{"formula": "missing O atom with H added, near the boundary of amorphous HfO2 on amorphous InGaZn4O7", "case": "0.6 Å into the a-InGaZn4O7 from interface 1", "xc": "hybrid DFT (HSE06)", "remark": "one site in one model; a nearby site is lower; a lower state of another sort isn't counted; includes a wider rearrangement of the stack; a lower structure may be missing; the passivant doesn't stay bonded at the defect; binding against interstitial H probably comes from the glass's unlike sites, not an attraction; its depth differs with its charge; not checked against measurements", "binding energy (positive if bound) relative to interstitial H 5.8 Å into the amorphous InGaZn4O7, Fermi level at mid-gap of amorphous InGaZn4O7 [eV]": 1.53}